{"formula": "CuAg₃In₃Sn", "sg": "Pmm2", "xc": "PET-OMat-S (machine-learned potential)", "heat of formation [eV per atom]": 0.01}
{"formula": "SnSiC2", "sg": "P63mc", "xc": "PBE", "calculated electronic band gap [eV]": 1.13}
{"formula": "Mo4SSeTe6", "sg": "Pm", "xc": "LDA", "DOS within ~0.4 eV of E_F [states/eV per atom]": 0.366}
{"formula": "HfMoCN", "sg": "P3m1", "case": "(11-20) surface, 4.5 Å film", "xc": "r2SCAN", "remark": "doubtful: it includes the strain energy of another functional's geometry", "surface energy [J m-2]": 2.80}
{"formula": "(112̄0) NaLaOSe surface", "sg": "R3m", "case": "12.0-Å-thick slab", "xc": "PBE+D3", "ionisation energy [eV]": 3.77}
{"formula": "(110) FePtNi₂ surface", "sg": "Pmmm", "case": "8.3-Å-thick slab", "xc": "vdW-DF-cx", "magnetic moment per atom [μB/atom]": 1.12}
{"formula": "CuAl", "sg": "R-3m", "case": "(11-20) surface, 8.2 Å film", "xc": "PET-MAD-S 1.6 (machine-learned potential)", "surface energy [J m-2]": 1.39}
{"formula": "MnGaGe", "sg": "P4/nmm", "xc": "LDA", "DOS within ~0.2 eV of E_F [states/eV per atom]": 0.717, "spin polarization near the Fermi level [%]": -51.54, "max. atomic spin moment m_s [μB]": 1.775, "measured": "ordered moment = 1.66 μB (Cu2Sb type, for Mn, M(I) site)"}
{"formula": "CoNiGe2", "sg": "Pmn21", "case": "(010) surface, 16.0 Å film", "xc": "r2SCAN", "surface energy [J m-2]": 2.39}
{"formula": "H₃OCl", "case": "substitutional S on the O site in a sheet, 1 out of 4", "xc": "PW91", "remark": "doubtful", "conduction band minimum below the vacuum level [eV]": 2.14}
{"formula": "ordered Si₀.₈₇₅Ge₀.₁₂₅", "sg": "P4̄3m", "xc": "GFN1-xTB (tight binding)", "polycrystalline shear modulus in the Voigt-Reuss-Hill approximation [GPa]": 44.79, "Young's modulus E in the Hill approximation [GPa]": 113.7, "alloy formation energy referenced to the Fd3̄m phases of germanium and silicon [meV/atom]": -53.68, "ν_H": 0.269, "empirical-model Hv [GPa]": 6.763, "polycrystalline longitudinal sound velocity [km s⁻¹]": 7.517}
{"formula": "(100) ordered Mg₀.₅Cd₀.₅ScV surface", "sg": "Cmmm", "case": "7.6-Å-thick slab", "xc": "PBEsol", "work function [eV]": 3.41}
{"formula": "(001) NiFe surface", "sg": "Pmma", "case": "17.2-Å-thick slab", "xc": "MACE-MPA-0 (machine-learned potential)", "surface energy [J m-2]": 2.39}
{"formula": "YBiGa₂O₆", "sg": "R3", "case": "neutral Ga monovacancy (site 1 of 2), 30-atom host supercell, chemical potentials taken from the elemental phases", "xc": "PBE", "E_form [eV]": 5.67}
{"formula": "ordered HfTe₀.₅Se₁.₅", "sg": "P3̄m1", "xc": "PBE+D3(BJ)", "mean atomic volume [Å3/atom]": 25.5}
{"formula": "Pt2Mo-type VNi2", "sg": "Immm", "case": "(100) surface, 5.1 Å film", "xc": "LDA", "DOS within ~0.2 eV of E_F [states/eV per atom]": 1.600}